Calculations on the (150) surface of PrRhSi2 (space group Cmcm) with r2SCAN meta-GGA yield a WF of 3.88 eV.
With r2SCAN meta-GGA, we obtain for the (1 5 1) face of Mn₂Ir (space group Cmmm, orthorhombic) a WF of 4.48 eV.
Calculations on the (101̄1) face of Ta₄Cu₃ (space group P6/mmm, hexagonal) with r2SCAN meta-GGA yield a WF of 4.04 eV.
With r2SCAN meta-GGA, we obtain for the (2 0 1) face of BiCuS (space group Pnma, orthorhombic) a WF of 4.31 eV.
Calculations on the (1 0 0) face of MnCo₅Al₆ (space group Cmmm, orthorhombic) with r2SCAN meta-GGA yield a WF of 4.80 eV.
Calculations on the (2 0 1̄) face of Ca₂OsSi₂ (space group C2/m, monoclinic) with r2SCAN meta-GGA yield a WF of 2.41 eV.
Calculations on the (3 1 1) face of D03 Fe₃Ge with r2SCAN meta-GGA yield a WF of 4.37 eV.
With r2SCAN meta-GGA, we obtain for the (112̄1) face of Ti₃MoIr₂ (space group P3̄m1, trigonal) a WF of 3.87 eV.
With r²SCAN+rVV10, we obtain for the (0001) face of Tm₃N₂ (space group P3̄m1, trigonal) a WF of 4.26 eV.
Calculations on the (0 0 1) face of Sc₄Si₂N (space group I4/mmm, tetragonal) with r2SCAN meta-GGA yield a WF of 3.21 eV.
With DFT (PBEsol), we obtain for the (0001) face of Zr₅GaSn₃ (space group P6₃/mcm, hexagonal) a WF of 3.58 eV.
With r2SCAN meta-GGA, we obtain for the (101̄1) face of NiAuSn₂ (space group P3̄m1, trigonal) (no spin) a WF of 4.37 eV.
Calculations on the (1 1 0) face of Ti₄N (space group Cmmm, orthorhombic) with r2SCAN meta-GGA yield a WF of 3.88 eV.
With r2SCAN meta-GGA, we obtain for the (1 1 0) face of SrZn₃Ga (space group I4mm, tetragonal) a WF of 3.64 eV.
With r2SCAN meta-GGA, we obtain for the (1 0 1̄) face of Mn₂Al₂As (space group C2/m, monoclinic) a WF of 4.41 eV.
Calculations on the (151) surface of LaIn4 (space group Cmmm) with r2SCAN meta-GGA yield a WF of 3.68 eV.
Calculations on the (2 1 1) face of LiCu₂ (space group Fd3̄m, cubic) with r2SCAN meta-GGA yield a WF of 3.85 eV.
With r2SCAN meta-GGA, we obtain for the (10-17) surface of Nb7Zn6 (space group R-3m) a WF of 3.73 eV.
Calculations on the (0 1 0) face of Zr₂Tc (space group Cmcm, orthorhombic) with r2SCAN meta-GGA yield a WF of 2.82 eV.
Calculations on the (101) surface of Hf2CuSi4 (space group Cmcm) with r2SCAN meta-GGA yield a WF of 4.27 eV.
Calculations on the (1 1 1) face of Nb₆RuPd (space group Pm3̄, cubic) with r2SCAN meta-GGA yield a WF of 3.68 eV.
With r2SCAN meta-GGA, we obtain for the (111) surface of Zr4PtGa (space group P4/mcc) a WF of 3.83 eV.
With r2SCAN meta-GGA, we obtain for the (1 1 0) face of Cu2Sb-type manganese aluminum germanide (space group P4/nmm, tetragonal) a WF of 4.10 eV.
Calculations on the (3 1 1) face of γ-iron with r2SCAN meta-GGA yield a WF of 4.25 eV. Experiment gives Fe (γ, Fm-3m) a work function of 4.68 eV (flagged relatively uncertain, photoemission).
With r2SCAN meta-GGA, we obtain for the (101̄2) face of PrPt₄B (space group P6/mmm, hexagonal) a WF of 4.44 eV.
Calculations on the (2 1 1) face of Y₂AlGe₃ (space group Pnma, orthorhombic) with r2SCAN meta-GGA yield a WF of 3.79 eV.
With r2SCAN meta-GGA, we obtain for the (1 1 0) face of Hf₅Hg₃ (space group I4/mcm, tetragonal) a WF of 4.09 eV.
With r2SCAN meta-GGA, we obtain for the (101̄2) face of LiMgPt₂Al₂ (space group P3̄m1, trigonal) a WF of 4.11 eV.
Calculations on the (101̄1) face of Ca₃Pd₂ (space group R3̄, rhombohedral) with DFT (PBEsol) yield a WF of 2.96 eV.
With r2SCAN meta-GGA, we obtain for the (101̄0) face of sudburyite (palladium antimonide) a WF of 4.68 eV.
With r²SCAN+rVV10, we obtain for the (1 0 1̄) face of Ca₂Fe₇O₁₁ (space group C2/m, monoclinic) a WF of 4.10 eV.
Calculations on the (101̄0) face of CoZnSb₂ (space group P3̄m1, trigonal) (no spin) with r2SCAN meta-GGA yield a WF of 4.47 eV.